DFT results

Q: What does HSE06 give for the (100) surface of CaMgGe [Pnma] (11.1 Å film)?
A: The surface energy is 0.86 J/m2.

Task: estimate the r2SCAN-L result for a 2D sheet of tetragonal FeRhSe2 [P-4m2, No. 115] (3 ML).
Answer: density of states within about 0.2 eV of the Fermi level 0.444 states/eV per atom

Task: estimate the PBEsol result for the (100) face of tetragonal Y4CS3 [I4/mmm, No. 139] (13.4 Å thin film).
Answer: calculated band gap 0.00 eV

Task: estimate the PBEsol result for the (010) face of orthorhombic YNbN2O [Pmc21, No. 26] (6.2 Å thin film).
Answer: surface energy 0.71 J/m2

Task: estimate the MS-PBEl result for a 2D sheet of TiMo4S8Se2 (remark: doubtful).
Answer: electron affinity 5.60 eV

Task: estimate the r²SCAN result for KCuS [Cmcm].
Answer: calculated band gap 0.86 eV

Q: What does HSE06 give for the (100) face of tetragonal Mg4Rh3Cu [I4/mmm, No. 139] (10.9 Å thin film) (remark: doubtful: it includes the strain energy of another functional's geometry)?
A: The surface energy is 1.49 J/m2.

Q: What does MACE-MPA-0 (machine-learned potential) give for orthorhombic SrCaPt2SiGe5 [Amm2, No. 38]?
A: The bulk modulus is 76 GPa.

Task: estimate the optB88-vdW result for orthorhombic WTi2IrO8 [Cmm2, No. 35].
Answer: density of states within about 0.4 eV of the Fermi level 0.228 states/eV per atom

Q: What does PET-MAD-S 1.6 (machine-learned potential) give for Ba3LaS4 [P2/c]?
A: The bulk modulus is 52 GPa.

Q: What does optB88-vdW give for a lead substitutional on palladium in tetragonal TiPd2 [I4/mmm, No. 139] (1 in every 18 substituted) (remark: doubtful: it includes the strain energy of another functional's geometry)?
A: The substitution energy is 0.97 eV.

Q: What does HSE06 give for triclinic Co2Pt3NiAu2 [P-1, No. 2]?
A: The magnetic moment is 0.72 μB/atom.